DFT results

| Crystal | Symmetry | Case | Method | Remark | Result | expt. |
|---|---|---|---|---|---|---|
| K2ZnSiTe4 | I-42m | - | HSE06 | - | calculated band gap E_g 1.70 eV | - |
| NaSb3O4I2 | Amm2 | - | r2SCAN | - | B_0 46 GPa | - |
| LiV(HPO4)2 | P21212 | - | r2SCAN+U+rVV10 | - | B_0 69 GPa | - |
| Y4Ca3O9 | R32 | - | r2SCAN+rVV10 | - | B_0 127 GPa | - |
| scheelite-type CaSeO4 | - | - | r2SCAN | - | ρ_calc 4.09 g/cm3; energy relative to competing phases -111 meV atom⁻¹; E_coh 4.48 eV per atom | density 3.93 g/cm³ (tetragonal) |
| ZnNi3Y4 | Pmm2 | - | r2SCAN | - | shear elastic modulus 22 GPa; Young's modulus of elasticity 60 GPa | - |
| Ga2NiCo | P4/mmm | - | r2SCAN | - | shear elastic modulus 72 GPa; Young's modulus of elasticity 191 GPa | - |
| Bi2SnIn2 | C2/m | nonmagnetic calculation | r2SCAN+rVV10 | - | ρ_calc 8.59 g/cm3; E_coh 2.71 eV per atom; N(E_F) 0.434 per eV per atom | - |
| zabuyelite (Li2CO3) | C2/c | - | r2SCAN | - | magnetic moment 0.00 μ_B/atom | - |
| stannite SnCdCu2S4 | - | - | the RPA on formation and cohesion (on r2SCAN's orbitals) | - | RPA cohesive energy 3.26 eV per atom | - |
| CdMn2O4 | I41/amd | - | PBEsol+DMFT at 600 K | - | magnetic-ion contribution to the states at the poorer edge of the DMFT gap (0 if there is no gap or a wide band sets it) 62 %; mean long-time local moment on manganese in dynamical mean-field theory 3.91 μB | - |
| GaV8 | I4/mmm | - | r2SCAN | - | volume 13.6 Å^3/atom | - |
| BiMgK | P4/nmm | - | r2SCAN | - | ε_∞ (r2SCAN) 8.04 | - |
| Sc2MnSe2S2 | Imma | (1 1 0) surface | r2SCAN | - | ionization potential (IP) 5.95 eV | - |
| B2 CoFe | - | - | r2SCAN | - | shear elastic modulus 118 GPa; Young's modulus of elasticity 297 GPa | - |
| Al3Co2 | I4/mmm | - | r2SCAN | - | ρ_calc 5.42 g/cm3; energy relative to competing phases 19 meV atom⁻¹; E_coh 4.50 eV per atom; N(E_F) 0.24 per eV per atom | - |
| PtBaAs2 | Cmcm | (0 0 1) surface | r2SCAN+rVV10 | - | surface energy γ 0.83 J/m2 | - |
| Ni2MgO3 | P-3m1 | - | r2SCAN | - | ΔE_f -1.77 eV per atom | - |
| Mn3Ti2Si | P63/mmc | - | r2SCAN | the magnetic order is undecided | magnetic moment 0.20 μ_B/atom | - |
| Be2MgTe3 | Cc | - | r2SCAN+rVV10 | - | ρ_calc 4.57 g/cm3; energy relative to competing phases 45 meV atom⁻¹; E_coh 3.46 eV per atom | - |
| Sr3GeBr2 | C2/m | - | r2SCAN | - | ρ_calc 3.97 g/cm3; energy relative to competing phases 2 meV atom⁻¹; E_coh 3.54 eV per atom | - |
| YLiAsH | P4/nmm | (0 0 1) surface | r2SCAN+rVV10 | - | vacuum work function 3.37 eV | - |
| RuInO4 | P2/c | - | r2SCAN | - | ρ_calc 6.65 g/cm3; energy relative to competing phases -2 meV atom⁻¹; E_coh 4.72 eV per atom | - |
| Zn2La4O | I4/mmm | (0 0 1) surface | r2SCAN | - | vacuum work function 2.12 eV | - |
| stannite Cu2ZnSiTe4 | I-42m | - | r2SCAN+rVV10 | - | shear elastic modulus 28 GPa; Young's modulus of elasticity 73 GPa | - |
| ScTiVO4 | P4122 | double counting: following, bands: r2scan, kelvin: 600 | r2SCAN+DMFT at 600 K, paramagnetic | - | largest long-lived local moment of the paramagnet along a single axis from dynamical mean-field theory 2.88 μB | - |
| SrBa4O5 | R-3m | - | r2SCAN | - | magnetic moment 0.00 μ_B/atom | - |
| SnZnAsP | I212121 | - | r2SCAN+rVV10 | - | volume 23.6 Å^3/atom | - |
| FeMg3O4 | I4/mcm | - | r2SCAN+U | - | ΔE_f -2.63 eV per atom | - |
| AlGaZnO4 | Imma | (0 0 1) surface | r2SCAN+rVV10 | - | ionization potential (IP) 6.62 eV | - |
| Nb2CuLaO7 | P4/mmm | (2 0 1) surface | r2SCAN | may be polar | surface energy γ 0.86 J/m2 | - |
| Hf2Y2O7 pyrochlore | - | (3 3 1) surface | r2SCAN | - | surface energy γ 1.31 J/m2 | - |